DFT results

Calculations on a shorted capacitor of polar (Pca21) Hf0.5Zr0.5O2 (001) between Si-ended CoSi2(001) electrodes (8 cation planes thick, ordered alloy, fluorite-type CoSi2 strained to fit the film, abrupt single-domain model, polarization counted from cubic fluorite, with 1/2 N added for each outermost cation at its top interface) with PBEsol on r²SCAN+rVV10 geometries (remark: not checked against measurements; the electrode is strained by up to 5.1%; such voltages were far off in lab checks, mostly with the wrong sign) yield a built-in voltage (top electron barrier minus bottom, at zero displacement field) of -0.34 V.

Calculations on a shorted capacitor of polar (Pca21) Hf0.5Zr0.5O2 (111) between Ir(111) electrodes (6 cation planes thick, ordered alloy, fcc Ir strained to fit the film, abrupt single-domain model, polarization counted from cubic fluorite, with 1/2 O added for each outermost cation at its top interface) with RPBE on r²SCAN+rVV10 geometries (remark: not checked against measurements; such voltages were far off in lab checks, mostly with the wrong sign) yield a built-in voltage (top electron barrier minus bottom, at zero displacement field) of 0.48 V.

Calculations on a short-circuited Mo(110)/wurtzite Al0.67Sc0.33N(0001)/Mo(110) capacitor (8 cation planes thick, ordered alloy with zigzag chains of the rarer cation, bcc Mo strained to fit the film, single domain, with Y in place of all the outermost cations at its top interface) with LDA on r²SCAN+rVV10 geometries (remark: not checked against measurements; an interface reacted; carriers spilled into the film in r2SCAN+rVV10, so barriers and fields reflect a pinned band edge, not the interface; such voltages were far off in lab checks, mostly with the wrong sign) yield a built-in voltage (top electron barrier minus bottom, at zero displacement field) of -0.54 V.

With RPBE on r²SCAN+rVV10 geometries, we obtain for a short-circuited TiN(111)/ZrO2(001)/TiN(111) capacitor with a polar Pca2_1 film and Ti-terminated electrodes (8 cation planes thick, rock-salt TiN strained to fit the film, abrupt single-domain model, polarization counted from cubic fluorite, with 1/2 O added for each outermost cation at its top interface) (remark: not checked against measurements; a band edge is near the Fermi level in r2SCAN+rVV10, so carriers may spill into the film; electrons in the film probably pin an interface's barrier; such voltages were far off in lab checks, mostly with the wrong sign) a built-in voltage (top electron barrier minus bottom, at zero displacement field) of -0.11 V.

Calculations on a short-circuited TaN(111)/Hf0.5Zr0.5O2(001)/TaN(111) capacitor with a polar Pca2_1 film and Ta-terminated electrodes (8 cation planes thick, ordered alloy, rock-salt TaN strained to fit the film, abrupt single-domain model, polarization counted from cubic fluorite, with 1/2 O removed and 1/2 N added for each outermost cation at its top interface) with TASK on r²SCAN+rVV10 geometries (remark: not checked against measurements; an electrode reconstructed; a band edge is near the Fermi level in r2SCAN+rVV10, so carriers may spill into the film; electrons in the film probably pin an interface's barrier; such voltages were far off in lab checks, mostly with the wrong sign) yield a built-in voltage (top electron barrier minus bottom, at zero displacement field) of -0.85 V.

Calculations on a wurtzite-type Al0.67Sc0.33N(0001) capacitor with Ti-terminated TiN(111) electrodes at zero bias (8 cation planes thick, ordered alloy with zigzag chains of the rarer cation, rock-salt TiN strained to fit the film, single domain, with In in place of all the outermost cations at its top interface) with PBEsol on r²SCAN+rVV10 geometries (remark: not checked against measurements; the electrode is strained by up to 5.6%; an interface reacted; such voltages were far off in lab checks, mostly with the wrong sign) yield a built-in voltage (top electron barrier minus bottom, at zero displacement field) of 0.37 V.